We ran RPBE + transition-state theory with a kT/h prefactor on near-interfacial V_O in model 2 of an amorphous SiO2/InGaZnO4 bilayer, both layers amorphous (1.8 Å into the amorphous SiO2 from interface 1, total charge 0, reaction: Si-Si + H2 → Si-H + H-Si) (remark: one path at one site in one model; not checked against measurements) and found that its base-10 logarithm of the zero-point-corrected forward rate in s⁻¹ at 125 °C is -8.9, its base-10 logarithm of the zero-point-corrected forward rate in s⁻¹ at 400 °C is 0.3, its base-10 logarithm of the reverse rate constant (s⁻¹) including zero-point energy at 125 °C is -20.1 and its base-10 logarithm of the reverse rate constant (s⁻¹) including zero-point energy at 400 °C is -6.4.
We ran ωB97M-V//ωB97X-D3(BJ) on the InF⁺ + Br + 2e⁻ channel in electron ionization of gaseous InFBr (remark: not checked against measurements) and found that its 0 K thermochemical threshold energy is 11.20 eV.
When the removal of one surface atom as H2O(g) on HCl-dosed SiO2 (101) surface (α-cristobalite, initially 4.9 ≡Si-OH per nm², all single silanols) after adsorption of 3.7 HCl per nm² (1.63 nm² cell) is calculated with HSE06//r²SCAN+rVV10 (remark: not checked against measurements; an upper bound), the removal energy at the easiest site found, with any ligands taken from the surface is 0.86 eV.
We ran r²SCAN ΔSCF on r²SCAN+rVV10 geometries on an F atom (bonded to Sn; accepting 2 H bonds from O; one of 2 alike) of intact adsorbed SnF4 on hydroxylated α-Al2O3(0001) slab carrying 15.3 bridging OH groups per square nanometer of surface (coverage 0.73 per nm²) (remark: its lab check passed, but had no case like this; at best metastable, as a reacted form is lower; a bond of the surface opens) and found that its fluorine 1s ionisation energy referred to the adsorbate-free surface's vacuum level after calibration against a single measured line is 688.42 eV.
When one Mn atom on free-standing monolayer h-BN with a four-atom hole (one N and its three neighbours) is calculated with rev-vdW-DF2 on r²SCAN+rVV10 geometries (remark: the same calculation in r2SCAN+rVV10 missed its lab check), the depth of the deepest binding site below the free-atom energy (positive if bound) is 6.93 eV and the energy at the most stable site relative to an adatom on the pristine sheet is -6.77 eV.
We ran r²SCAN on CdAuCa in Pnma (r2SCAN structure, axes b < a < c) and found that its ρλ along the a axis at constant λ is 19.2 ×10⁻¹⁶ Ω m², its resistivity–mean free path product for transport along b, constant-λ approximation is 14.2 ×10⁻¹⁶ Ω m², its product of bulk resistivity and electron mean free path for current along c, with constant mean free path is 18.1 ×10⁻¹⁶ Ω m² and its ratio λ/⟨σ⟩ of mean free path to direction-averaged conductivity (constant λ) is 16.9 ×10⁻¹⁶ Ω m².
We ran PBEsol ΔSCF on r²SCAN geometries on nitrogen replacing oxygen neighboring the oxygen vacancy in cuprite dicopper oxide (charge -1, atom: N with 4 Cu at 1.81 Å, part of the defect) (remark: such values missed their lab check; less sure, as charge may have moved towards the hole) and found that its N 1s XPS chemical shift vs. N on the O site (q = -1) is 0.09 eV.
When PbPt in P6_3/mmc is calculated with r²SCAN + Boltzmann transport (remark: this method missed its lab check), the ρa(373 K), phonon-limited is 16.9 micro-ohm cm, the ρph along the c axis at 373 K is 35.2 micro-ohm cm and the direction-averaged phonon-limited resistivity at 373 K is 20.5 micro-ohm cm.